DFT results

RPBE//rev-vdW-DF2 gives the reaction Ru(cyclo[CH2CHCHCHCHCH])* → Ru* + cyclo[CH2CHCHCHCHCH]* on Ru(0001) precovered with 9.8 O per nm² (surface cell area 1.02 nm²) (remark: the layer rearranges into a higher form than its reference, and a lower one may exist; an adsorbed state may be short-lived; the barrier may be too high, as the path starts above the reactants' lowest state; DFT didn't follow the whole path) a reverse activation barrier from the separately adsorbed products of 1.73 eV.
optB88-vdW//rev-vdW-DF2 predicts that splitting of Mo(C$_6$H$_6$)(CO)* into Mo(C$_6$H$_6$)* and CO* on the (110) face of molybdenum with preadsorbed oxygen at 8.0 × 10¹⁴ cm⁻² (surface cell area 1.12 nm²) (remark: the same calculation in rev-vdW-DF2 missed its lab check on clean surfaces' barriers; the barrier may be too high, as the path starts above the reactants' lowest state; the layer rearranges into a higher form than its reference, and a lower one may exist) has a reverse activation barrier from the separately adsorbed products of 0.59 eV.
rev-vdW-DF2 gives the reaction AlH(CH3)2* → Al(CH3)2* + H* on Al-terminated θ-CuAl2(001) precovered with 2.2 acac per nm² (1.83 nm² cell, acac: acetylacetonate) (remark: this method missed its lab check on clean surfaces' barriers; the surface itself rearranges; the layer has a lower arrangement that the search missed; counts from the reactant's rearranged layer) a reverse activation barrier from the separately adsorbed products of 0.46 eV.
optB88-vdW//rev-vdW-DF2 gives the reaction Rh(C2H4)2(acac)* → Rh(CH3C(O)CHC(CH2)O)(C2H4)2* + H* on Rh(111) precovered with 23.5 B per nm² (1.57 nm² cell, acac: acetylacetonate) (remark: the same calculation in rev-vdW-DF2 missed its lab check on clean surfaces' barriers; the surface itself rearranges; the layer rearranges into a lower form than its reference; the layer has a lower arrangement that the search missed; the search may have missed a lower arrangement of the layer) a reverse activation barrier from the separately adsorbed products of 3.40 eV.
r2SCAN+rVV10//rev-vdW-DF2 gives SiF$_4$* → SiF$_3$* + F* on Si-terminated tetragonal MoSi$_2$(112) with 14.5 F/nm² preadsorbed (surface cell area 1.24 nm²) (remark: the same calculation in rev-vdW-DF2 missed its lab check on clean surfaces' barriers; the surface itself rearranges; the layer rearranges into a higher form than its reference, and a lower one may exist; an adsorbed state may be short-lived; the layer has a lower arrangement that the search missed; counts from the reactant's rearranged layer; the top may be too high, as its layer is in a higher form than the reactant's; may include a further rebuilding of the surface; only an estimate, as no saddle converged) a reverse activation barrier from the separately adsorbed products of 2.31 eV.
RPBE//rev-vdW-DF2 predicts that the reaction CH4* → CH3* + H* on Al/Ni-terminated NiAl(110) precovered with 12.8 Al per nm² (0.94 nm² cell) (remark: the surface itself rearranges) has a reverse activation barrier from the separately adsorbed products of 1.46 eV.
r2SCAN+rVV10//rev-vdW-DF2 gives the bond scission step SiCl$_2$* → SiCl* + Cl* on the Co/Si-terminated (100) facet of CoSi at an initial coverage of 10.2 O* per nm² (surface cell area 1.17 nm²) (remark: the same calculation in rev-vdW-DF2 missed its lab check on clean surfaces' barriers; the surface itself rearranges; the energy of spin polarization is rev-vdW-DF2's; the layer rearranges into a lower form than its reference; an adsorbed state may be short-lived; the layer has a lower arrangement that the search missed; the saddle has no imaginary mode on a rigid slab; may include a further rebuilding of the surface; the slab's lower magnetic state isn't used) a reverse activation barrier from the separately adsorbed products of 0.93 eV.
RPBE//rev-vdW-DF2 predicts that hydrogen transfer to the surface (SiH$_4$* → SiH$_3$* + H*) on Si-terminated CoSi$_2$(111) with an initial Si adatom density of 16.1 nm⁻² (surface cell area 1.12 nm²) has a reverse activation barrier from the separately adsorbed products of 1.52 eV and an energy of the transition state relative to the gas-phase reactant of 0.86 eV.
optB88-vdW//rev-vdW-DF2 predicts that splitting of CCH$_2$CH$_2$CCCHCHC* into CCH$_2$CH$_2$C* and CCHCHC* on the (111) face of iridium with preadsorbed oxygen at 5.8 × 10¹⁴ cm⁻² (surface cell area 1.03 nm²) (remark: the same calculation in rev-vdW-DF2 missed its lab check on clean surfaces' barriers; the barrier may be too high, as the path starts above the reactants' lowest state; the layer rearranges into a higher form than its reference, and a lower one may exist) has a reverse activation barrier from the separately adsorbed products of 1.53 eV and an energy of the transition state less that on the clean surface, both relative to the gas of 1.65 eV.
rev-vdW-DF2 predicts that the reaction SiH4* → SiH3* + H* on Si-terminated C54-TiSi2(111) precovered with 10.3 Cl per nm² (1.36 nm² cell) (remark: this method missed its lab check on clean surfaces' barriers; the surface itself rearranges; the layer rearranges into a lower form than its reference; an adsorbed state may be short-lived; the layer has a lower arrangement that the search missed; counts from the reactant's rearranged layer; the top may be too high, as its layer is in a higher form than the reactant's; may include a further rebuilding of the surface) has a reverse activation barrier from the separately adsorbed products of 0.79 eV.